3C-SiC [F-43m], Cl on C's site, charge +1, no free-carrier scattering, 1e20 defects/cm³ | PBEsol (partly with r²SCAN force constants) + T-matrix and Boltzmann transport (remark: the same calculation in r2SCAN missed its lab check on dopants that give free carriers; the defect's scattering is probably a little low; may not be converged in the phonon mesh; from a small supercell, whose images affect the defect strongly) | κ_L at 200 K: 338 W/mK | κ_L at 400 K: 167 W/mK | κ_L at 600 K: 116 W/mK
BN [F-43m], N-site P (P_N), charge state 0, 1×10²⁰ defects per cm³ | PBEsol (partly with r²SCAN force constants) + T-matrix and Boltzmann transport (remark: the same calculation in r2SCAN missed its lab check) | κ_L at 200 K: 1070 W/mK | κ_L at 400 K: 402 W/mK | κ_L at 600 K: 304 W/mK
cubic In2O3, oxygen vacancies, charge state 0, 1×10²⁰ defects per cm³ | r²SCAN + T-matrix and Boltzmann transport (remark: this method missed its lab check; a lower structure may have been missed; this charge state may not be the stable one) | κ_L at 200 K: 14.5 W/mK | κ_L at 400 K: 7.53 W/mK | κ_L at 600 K: 5.35 W/mK
β-Si3N4, Si-site Hf (Hf_Si), neutral defects, 1 × 10²⁰ cm⁻³, directionally averaged | PBEsol (partly with r²SCAN force constants) + T-matrix and Boltzmann transport (remark: the same calculation in r2SCAN missed its lab check; this method makes the pure crystal's conductivity far too high) | κ_L at 200 K: 58.0 W/mK | κ_L at 400 K: 40.9 W/mK | κ_L at 600 K: 31.4 W/mK
α-Ge, substitutional Ca (Ca_Ge), charge state -2, off-site Ca (interstitial–vacancy-like), free-carrier scattering neglected, defect concentration 1×10²⁰ cm⁻³ | HSE06 (partly with r²SCAN force constants) + T-matrix and Boltzmann transport (remark: the same calculation in r2SCAN missed its lab check on dopants that give free carriers; from a small supercell, whose images affect the defect strongly) | κ_L at 200 K: 34.2 W/mK | κ_L at 400 K: 21.5 W/mK | κ_L at 600 K: 16.2 W/mK
c-Si, interstitial Cl atom (Cl_i), defect charge +1, concentration 1e20 cm⁻³, carrier-phonon scattering not included | PBEsol (partly with r²SCAN force constants) + T-matrix and Boltzmann transport (remark: the same calculation in r2SCAN missed its lab check on dopants that give free carriers; from a small supercell, whose images affect the defect strongly; rough, as an atom is too loosely held to be harmonic) | κ_L at 200 K: 118 W/mK | κ_L at 400 K: 58.9 W/mK | κ_L at 600 K: 40.0 W/mK
zinc-blende AlSb | r²SCAN + Boltzmann transport (3- and 4-phonon and isotope scattering) (remark: only informally compared with measurements) | κ_L at 200 K: 104 W/mK | κ_L at 300 K: 62.8 W/mK | κ_L at 400 K: 43.1 W/mK | κ_L at 600 K: 25.2 W/mK; vs measured: thermal conductivity = 0.57 W/(cm K) (cubic, 300 K)
alpha-Al2O3 [R-3c], Al-site C (C_Al), q = 0, 1 unpaired e⁻, off-site C, n_def = 1 × 10²⁰ cm⁻³, isotropic average | r²SCAN + T-matrix and Boltzmann transport (remark: this method missed its lab check; leaves out scattering by the defect's spin or reorientation) | κ_L at 200 K: 59.1 W/mK | κ_L at 400 K: 23.8 W/mK | κ_L at 600 K: 15.8 W/mK
zinc-blende GaAs [F-43m], Mn on Ga's site, charge -1, 5 unpaired electrons, no free-carrier scattering, 1e20 defects/cm³ | PBEsol (partly with r²SCAN force constants) + T-matrix and Boltzmann transport (remark: the same calculation in r2SCAN missed its lab check on dopants that give free carriers; the defect's scattering is probably a little low; leaves out scattering by the defect's spin or reorientation) | κ_L at 200 K: 37.3 W/mK | κ_L at 400 K: 19.5 W/mK | κ_L at 600 K: 13.1 W/mK
diamond (C), substitutional Se (Se_C), defect charge +2, concentration 1e20 cm⁻³, carrier-phonon scattering not included | HSE06 (partly with r²SCAN force constants) + T-matrix and Boltzmann transport (remark: the same calculation in r2SCAN missed its lab check on dopants that give free carriers; from a small supercell, whose images affect the defect strongly) | κ_L at 200 K: 990 W/mK | κ_L at 400 K: 561 W/mK | κ_L at 600 K: 489 W/mK
ZnInGaO4 [R3m], La on Ga's site, ordered model, neutral, 1e20 defects/cm³, averaged over directions | PBEsol (partly with r²SCAN force constants) + T-matrix and Boltzmann transport (remark: the same calculation in r2SCAN missed its lab check; the real, disordered material conducts heat much less well) | κ_L at 200 K: 27.7 W/mK | κ_L at 400 K: 12.9 W/mK | κ_L at 600 K: 8.51 W/mK
zinc-blende BP [F-43m], P-site As (As_P), charge state 0, 1×10²⁰ defects per cm³ | PBEsol (partly with r²SCAN force constants) + T-matrix and Boltzmann transport (remark: the same calculation in r2SCAN missed its lab check) | κ_L at 200 K: 338 W/mK | κ_L at 400 K: 152 W/mK | κ_L at 600 K: 105 W/mK
cubic AlP, interstitial Cu atom (Cu_i), defect charge +1, concentration 1e20 cm⁻³, carrier-phonon scattering not included | HSE06 (partly with r²SCAN force constants) + T-matrix and Boltzmann transport (remark: the same calculation in r2SCAN missed its lab check on dopants that give free carriers; the defect's scattering is probably a little low) | κ_L at 200 K: 65.4 W/mK | κ_L at 400 K: 37.0 W/mK | κ_L at 600 K: 26.4 W/mK
zinc-blende InAs [F-43m], As-site F (F_As), q = 0, F displaced into an interstitial–vacancy-like geometry, n_def = 1 × 10²⁰ cm⁻³ | r²SCAN + T-matrix and Boltzmann transport (remark: this method missed its lab check; the host's gap nearly or wholly closes in this functional; rough, as a distortion around the defect is nearly unstable) | κ_L at 200 K: 11.8 W/mK | κ_L at 400 K: 7.25 W/mK | κ_L at 600 K: 5.30 W/mK
MgO [Fm-3m], interstitial Li, charge +1, no free-carrier scattering, 1e20 defects/cm³ | PBEsol (partly with r²SCAN force constants) + T-matrix and Boltzmann transport (remark: the same calculation in r2SCAN missed its lab check on dopants that give free carriers; the defect's scattering is probably a little low) | κ_L at 200 K: 62.0 W/mK | κ_L at 400 K: 32.0 W/mK | κ_L at 600 K: 21.2 W/mK
wurtzite GaN [P6_3mc], Ga-site W (W_Ga), +3 charge state, 1 × 10²⁰ defects per cm³, excluding scattering by free carriers, isotropic average | r²SCAN + T-matrix and Boltzmann transport (remark: this method missed its lab check on dopants that give free carriers; the defect's scattering is probably a little low) | κ_L at 200 K: 127 W/mK | κ_L at 400 K: 70.1 W/mK | κ_L at 600 K: 51.5 W/mK